First-principles data

With r2SCAN+rVV10, we obtain for Eu2H3I (P-3m1) (remark: the magnetic order is undecided) a net magnetization of 2.33 μB per atom.

Calculations on SrMgAu (Pnma, No. 62) with r²SCAN yield a net magnetization of 0.00 μB per atom.

With HSE06, we obtain for LaAl<sub>3</sub>O<sub>6</sub> (C2/c, No. 15) a net magnetization of 0.00 μB per atom.

Calculations on LaBr<sub>2</sub>F (Pnma, No. 62) with r²SCAN yield a net magnetization of 0.00 μB per atom.

With r2SCAN+rVV10, we obtain for ZnIn<sub>2</sub>SeS<sub>3</sub> (P1, No. 1) a net magnetization of 0.00 μB per atom.

With PBEsol, we obtain for Ni<sub>7</sub>Cu<sub>3</sub> (C2/m, No. 12) a net magnetization of 0.32 μB per atom. In the lab, Cu0.3Ni0.7 (alloy) shows a saturation moment per atom of 0.17 μB (150 K, 23.4 nm thick film, at 4.5 kOe, polarized neutron reflectometry).

Calculations on ZrRuSi (P-62m, No. 189) with r²SCAN yield a net magnetization of 0.00 μB per atom.

Calculations on BaSrZrSnO6 (F-43m) with r²SCAN yield a net magnetization of 0.00 μB per atom.

With r2SCAN+rVV10, we obtain for Li<sub>2</sub>MgGeTe<sub>4</sub> (I-4, No. 82) a net magnetization of 0.00 μB per atom.

With r2SCAN+rVV10, we obtain for In2TeSe (P-3m1) a net magnetization of 0.00 μB per atom.

Calculations on BiInS<sub>2</sub> (P2<sub>1</sub>/m, No. 11) with r2SCAN+rVV10 yield a net magnetization of 0.00 μB per atom.

Calculations on Cu<sub>3</sub>VSe<sub>4</sub> (P-43m, No. 215) with r2SCAN+rVV10 yield a net magnetization of 0.00 μB per atom.

Calculations on CsLaZnTe3 (Cmcm) with HSEsol yield a net magnetization of 0.00 μB per atom.

With r2SCAN+rVV10, we obtain for La<sub>2</sub>Pt<sub>7</sub>In<sub>12</sub> (P-6, No. 174) a net magnetization of 0.00 μB per atom.

With r2SCAN+rVV10, we obtain for KPrTe<sub>2</sub> (R-3m, No. 166) (remark: 4f moments left out) a net magnetization of 0.00 μB per atom.

Calculations on La4AgO7 (C2/m) with HSE06 yield a net magnetization of 0.00 μB per atom.